r²SCAN+rVV10 run on (101) surface of α-cristobalite SiO2 with 4.9 Q³ silanols per nm², reaction O-AlEt2* + H2 → O-AlHEt* + C2H6 (co-reactant's ligand exchange; following O-H* + AlEt3 → O-AlEt2* + C2H6; the grafted Al is bonded to one O and one OH of the surface), computational cell spanning 1.63 nm^2 (remark: not checked against measurements; includes a rearrangement after desorption) finished: energy cost of releasing the product molecule from the surface into the gas phase = -0.36 eV
transition-state theory on RPBE with r²SCAN+rVV10's prefactor run on a single Ni adatom at a B step (with a triangular microfacet) of Al(111) (remark: the same calculation in r2SCAN+rVV10 missed its lab check on barriers; the adatom is metastable, as it's lower once it enters or rearranges the surface; only a scale, as the barrier is under 3 kT) finished: terrace site-to-site jump frequency per path at 250 °C = 1.8e+11 s⁻¹, terrace site-to-site jump frequency per path at 400 °C = 3.5e+11 s⁻¹
r²SCAN+rVV10 run on Bi_5 on the Ru(0001) surface with θ_H = 1 ML in fcc hollows, lowest in energy among the heaped or upright isomers finished: minimum Bi-Bi interatomic distance in the cluster = 3.06 Å, distance to the nearest surface H atom = 2.68 Å, Σq_Bader over the cluster atoms = 1.08 e, sum of the Hirshfeld spin moments of the cluster atoms = 0.0 Bohr magnetons, metal–support adhesion energy of the whole cluster, with the free cluster held in its adsorbed shape (positive if bound) = 4.59 eV
HSE06 (relaxed in HSE06) run on N2 as a molecular interstitial in an amorphous oxide with cation composition Ga:Zn = 2:1, mean over sites beside voids (remark: a learned potential made the glass; not checked against measurements; a lower hop is often missed; one hop doesn't show how mobile it is) finished: lowest single-jump migration energy E_m of N2 (charge 0) = 1.41 eV
r²SCAN+rVV10//rev-vdW-DF2 run on Al(C2H5)2Cl on Al/Ir-terminated IrAl(110) (remark: the same calculation in rev-vdW-DF2 missed its lab check on binding energies) finished: Gibbs adsorption energy within the harmonic approximation at 400 °C and 10 Pa = -0.36 eV
ωB97M-V//r²SCAN+rVV10 run on fivefold site of GaF3(01-12), ligand transfer F* + SiHCl(CH3)2 → H* + SiFCl(CH3)2, which hands H to a top Ga atom (originally bonded to 5 F), in-plane supercell area: 2.01 nm2 (remark: r2SCAN+rVV10 missed its lab check on barriers; a lower path may exist; a more strongly bound state lies off this path) finished: largest cumulative energy rise from any state to a later one on the reaction and desorption pathway = 0.97 eV
DFT-r2SCAN run on amorphous In-Zn oxide (In:Zn = 2:1), O atom (bonded to 3 In; 3.62 Å from the defect) at an O vacancy (charge +2; the missing O was bonded to 2 In and 1 Zn; nearest metals Zn at 1.5 Å, In at 2.1 Å, Zn at 2.7 Å, In at 2.9 Å and Zn at 3.1 Å) (remark: such values missed their lab check; a learned potential made the glass) finished: C_Q(¹⁷O) = 5.52 MHz, EFG asymmetry parameter η = 0.75
harmonic transition-state theory on rev-vdW-DF2 run on reaction CH4* → CH3* + H* on Al-terminated γ-TiAl(110) precovered with 10.2 CH3 per nm², periodic surface cell of 1.37 square nanometres (remark: this method missed its lab check on clean surfaces' barriers; the surface itself rearranges; the layer rearranges into a lower form than its reference; the layer has a lower arrangement that the search missed; counts from the reactant's rearranged layer; may include a further rebuilding of the surface) finished: log10 of the forward rate constant in s⁻¹ at 200 °C = -13.2, log10 of the forward rate constant in s⁻¹ at 300 °C = -9.3, log10 of the forward rate constant in s⁻¹ at 400 °C = -6.6
DFT-r2SCAN run on wurtzite ZnO (P63mc), Pb on Zn's site, in its lowest form at each charge (remark: not checked against measurements) finished: lowest eigenvalue of the elastic dipole tensor in charge state +2, with the Fermi level at the VBM (positive for lattice expansion) = 12.5 eV, P_2 (principal elastic dipole components ordered P_1 ≤ P_2 ≤ P_3, positive = expansive), q = +2, E_F = E_VBM = 16.4 eV, largest principal value of the elastic dipole tensor in charge state +2 with the Fermi level at the VBM (positive for lattice expansion) = 16.4 eV
ωB97M-V/C-PCM//B3LYP-D4 run on reaction in water of the OH⁻ anion with the silicon nitride model compound SiF3-NHSiF3 to break the Si–N bond, extra explicit waters: 3, etchant: 1 M, mechanism: associative (remark: this method missed its lab check; the change with temperature is unreliable; ωB97M-V's Si-N barriers are far below those from measured etch rates) finished: log10(k_Eyring/s⁻¹) per bond at 80 °C with 1 mol/L etchant = 0.0
DFT-HSE06 run on ZnTe (F-43m), vacant Zn site, energetically preferred configuration in each charge state (remark: a charge isn't stable at this strain; not checked against measurements) finished: formation energy shift for q = -1 at E_F = E_V under +2% in-plane biaxial strain on (001), energetically preferred orientation = -54 meV
r²SCAN ΔSCF on r²SCAN+rVV10 geometries run on amorphous InGaZnO4 with a surface OH density of 6.9 nm⁻², surface O atom (bonded to Ga and In, and to Sn of the adsorbate; 0.4 Å below the adsorbate-free surface's top heavy atom) beside the adsorbed product of the step O-SnMe(NMe2)2* + H2O → O-SnMe(NMe2)(OH)* + HNMe2 (earlier: SnMe(NMe2)3 binds at O-H and loses NMe2 as HNMe2), adsorbed at an areal density of 0.86/nm² (remark: its lab check passed, but had no case like this; one small patch, and a learned potential made the glass; the surface is metastable, as it has a lower form; the product may have lower forms) finished: O 1s BE (vs. E_vac of the adsorbate-free surface, one-point calibration to experiment) = 535.05 eV, binding energy offset of the oxygen 1s photoemission peak from the substrate's own peak = 0.50 eV, initial-state contribution to the O 1s core-level shift relative to the substrate peak = 0.24 eV, relaxation contribution to the O 1s chemical shift with respect to the substrate peak = 0.26 eV